Computed values

- LiCr3O8 (C2/m): r²SCAN+U mass density 3.44 g/cc, ΔE vs. competing phases -9 meV atom⁻¹